Simulation summary

Q: What does r2SCAN+rVV10 give for Bi₂CaTe₄ (R3̄m)?
A: The mean surface energy of the equilibrium morphology is 0.28 J m⁻², the fractional area of the dominant set of symmetry-equivalent faces on the Wulff polyhedron is 58 %, the degree of flatness of the equilibrium particle shape is 3.1, the elongation of the Wulff polyhedron is 1, the particle sphericity from the Wulff construction is 0.72 and the 5 nm particle formation energy is -0.620 eV per atom.

Task: estimate the r2SCAN+rVV10 result for Al₅CuW₂ (P4̄m2).
Answer: mean surface energy of the equilibrium morphology 2.38 J m⁻², degree of flatness of the equilibrium particle shape 1.111, elongation of the Wulff polyhedron 1, particle sphericity from the Wulff construction 0.93 and 5 nm particle formation energy 0.090 eV per atom

Q: What does r2SCAN+rVV10 give for Cu₂NiZn₅ (P4/mmm)?
A: The mean surface energy of the equilibrium morphology is 1.525 J m⁻², the degree of flatness of the equilibrium particle shape is 1, the elongation of the Wulff polyhedron is 1, the particle sphericity from the Wulff construction is 0.93 and the 5 nm particle formation energy is 0.017 eV per atom.

Task: estimate the r²SCAN result for magnesium silicide (Fm3̄m).
Answer: mean surface energy of the equilibrium morphology 0.669 J m⁻², fractional area of the dominant set of symmetry-equivalent faces on the Wulff polyhedron 100 %, degree of flatness of the equilibrium particle shape 1, elongation of the Wulff polyhedron 1, particle sphericity from the Wulff construction 0.85 and 5 nm particle formation energy -0.078 eV per atom

Task: estimate the r²SCAN result for Cu₂Gd₂Tl (P4/mbm).
Answer: mean surface energy of the equilibrium morphology 1.12 J m⁻², fractional area of the dominant set of symmetry-equivalent faces on the Wulff polyhedron 45 %, degree of flatness of the equilibrium particle shape 1.07, elongation of the Wulff polyhedron 1, particle sphericity from the Wulff construction 0.95 and 5 nm particle formation energy -0.115 eV per atom

Task: estimate the r2SCAN+U+rVV10 result for CaMnCl4 (P2/c).
Answer: mean surface energy of the equilibrium morphology 0.38 J m⁻², fractional area of the dominant set of symmetry-equivalent faces on the Wulff polyhedron 26 %, degree of flatness of the equilibrium particle shape 1.015, elongation of the Wulff polyhedron 1.14, particle sphericity from the Wulff construction 0.94 and 5 nm particle formation energy -2.095 eV per atom

Task: estimate the r²SCAN result for GeSc₄Se₃ (P2/c).
Answer: mean surface energy of the equilibrium morphology 0.63 J m⁻², degree of flatness of the equilibrium particle shape 1.02, elongation of the Wulff polyhedron 1, particle sphericity from the Wulff construction 0.81 and 5 nm particle formation energy -1.543 eV per atom

Q: What does r²SCAN give for Lu2ZrO5 (P-1) (face: (0 1 -3))?
A: The mean surface energy of the equilibrium morphology is 1.098 J m⁻², the fractional area of the dominant set of symmetry-equivalent faces on the Wulff polyhedron is 30 %, the degree of flatness of the equilibrium particle shape is 1.1, the elongation of the Wulff polyhedron is 1.08, the particle sphericity from the Wulff construction is 0.85 and the 5 nm particle formation energy is -3.691 eV per atom.

Task: estimate the r²SCAN result for V10Ge3Si3 (Fmm2).
Answer: mean surface energy of the equilibrium morphology 2.28 J m⁻², fractional area of the dominant set of symmetry-equivalent faces on the Wulff polyhedron 30 %, degree of flatness of the equilibrium particle shape 1.125, elongation of the Wulff polyhedron 1, particle sphericity from the Wulff construction 0.97 and 5 nm particle formation energy -0.304 eV per atom

Q: What does r²SCAN give for La3NiIr2 (Cmcm)?
A: The mean surface energy of the equilibrium morphology is 0.89 J m⁻², the fractional area of the dominant set of symmetry-equivalent faces on the Wulff polyhedron is 45.6 %, the degree of flatness of the equilibrium particle shape is 1.24, the elongation of the Wulff polyhedron is 1.01, the particle sphericity from the Wulff construction is 0.90 and the 5 nm particle formation energy is -0.452 eV per atom.

Q: What does r2SCAN+rVV10 give for MgZn4Te5 (I-4)?
A: The mean surface energy of the equilibrium morphology is 0.44 J m⁻², the fractional area of the dominant set of symmetry-equivalent faces on the Wulff polyhedron is 65 %, the degree of flatness of the equilibrium particle shape is 1, the elongation of the Wulff polyhedron is 1.01, the particle sphericity from the Wulff construction is 0.91 and the 5 nm particle formation energy is -0.516 eV per atom.

Q: What does r²SCAN give for Ni6O7 (R-3)?
A: The mean surface energy of the equilibrium morphology is 1.05 J m⁻², the degree of flatness of the equilibrium particle shape is 1.03, the elongation of the Wulff polyhedron is 1 and the 5 nm particle formation energy is -1.001 eV per atom.

Task: estimate the r2SCAN+rVV10 result for BaCuSe2 (P21/c).
Answer: mean surface energy of the equilibrium morphology 0.47 J m⁻², fractional area of the dominant set of symmetry-equivalent faces on the Wulff polyhedron 37 %, degree of flatness of the equilibrium particle shape 1.07, elongation of the Wulff polyhedron 1.2, particle sphericity from the Wulff construction 0.896 and 5 nm particle formation energy -1.122 eV per atom

Q: What does r2SCAN+rVV10 give for hexagonal NiSe (P63/mmc) (remark: with most of the surface rearranged)?
A: The mean surface energy of the equilibrium morphology is 0.926 J m⁻² and the 5 nm particle formation energy is -0.243 eV per atom.

Q: What does r2SCAN+rVV10 give for PSY₂ (I4₁/amd)?
A: The mean surface energy of the equilibrium morphology is 0.94 J m⁻², the fractional area of the dominant set of symmetry-equivalent faces on the Wulff polyhedron is 62 %, the degree of flatness of the equilibrium particle shape is 1, the elongation of the Wulff polyhedron is 1.02, the particle sphericity from the Wulff construction is 0.81 and the 5 nm particle formation energy is -1.985 eV per atom.

Task: estimate the GGA-PBEsol result for Co₄GaGe₃ (R3).
Answer: mean surface energy of the equilibrium morphology 1.751 J m⁻², degree of flatness of the equilibrium particle shape 1, elongation of the Wulff polyhedron 1, particle sphericity from the Wulff construction 0.96 and 5 nm particle formation energy -0.140 eV per atom

Task: estimate the r²SCAN result for Ta8Al (R-3).
Answer: mean surface energy of the equilibrium morphology 2.55 J m⁻², degree of flatness of the equilibrium particle shape 1, elongation of the Wulff polyhedron 1.01, particle sphericity from the Wulff construction 0.96 and 5 nm particle formation energy 0.322 eV per atom

Task: estimate the r²SCAN result for Al₃CuSc₂ (P6₃/mmc).
Answer: mean surface energy of the equilibrium morphology 1.54 J m⁻², fractional area of the dominant set of symmetry-equivalent faces on the Wulff polyhedron 31 %, degree of flatness of the equilibrium particle shape 1, elongation of the Wulff polyhedron 1.09, particle sphericity from the Wulff construction 0.98 and 5 nm particle formation energy -0.311 eV per atom

Task: estimate the r2SCAN+rVV10 result for ilmenite-type zinc metastannate.
Answer: mean surface energy of the equilibrium morphology 1.25 J m⁻², fractional area of the dominant set of symmetry-equivalent faces on the Wulff polyhedron 27 %, degree of flatness of the equilibrium particle shape 2.077, elongation of the Wulff polyhedron 1, particle sphericity from the Wulff construction 0.87 and 5 nm particle formation energy -1.670 eV per atom

Task: estimate the r²SCAN result for SrTe2 (I4/mcm).
Answer: mean surface energy of the equilibrium morphology 0.42 J m⁻², fractional area of the dominant set of symmetry-equivalent faces on the Wulff polyhedron 56 %, degree of flatness of the equilibrium particle shape 1.151, elongation of the Wulff polyhedron 1, particle sphericity from the Wulff construction 0.93 and 5 nm particle formation energy -1.219 eV per atom

Task: estimate the r²SCAN result for Ta3Nb (P4/mmm).
Answer: mean surface energy of the equilibrium morphology 2.54 J m⁻², degree of flatness of the equilibrium particle shape 1.01, elongation of the Wulff polyhedron 1, particle sphericity from the Wulff construction 0.95 and 5 nm particle formation energy 0.359 eV per atom

Q: What does GGA-PBEsol give for V5Ge (Cmmm)?
A: The mean surface energy of the equilibrium morphology is 2.506 J m⁻², the fractional area of the dominant set of symmetry-equivalent faces on the Wulff polyhedron is 36 %, the degree of flatness of the equilibrium particle shape is 1.06, the elongation of the Wulff polyhedron is 1.06, the particle sphericity from the Wulff construction is 0.94 and the 5 nm particle formation energy is 0.054 eV per atom.

Task: estimate the GGA-PBEsol result for LaCo2As2 (I4/mmm).
Answer: mean surface energy of the equilibrium morphology 1.01 J m⁻², fractional area of the dominant set of symmetry-equivalent faces on the Wulff polyhedron 71 %, degree of flatness of the equilibrium particle shape 1.499, elongation of the Wulff polyhedron 1, particle sphericity from the Wulff construction 0.88 and 5 nm particle formation energy -0.655 eV per atom

Task: estimate the GGA-PBEsol result for NiAs-type TiSb (P63/mmc) (remark: with most of the surface rearranged).
Answer: mean surface energy of the equilibrium morphology 1.201 J m⁻², fractional area of the dominant set of symmetry-equivalent faces on the Wulff polyhedron 54 %, degree of flatness of the equilibrium particle shape 1, elongation of the Wulff polyhedron 1.21, particle sphericity from the Wulff construction 0.95 and 5 nm particle formation energy -0.303 eV per atom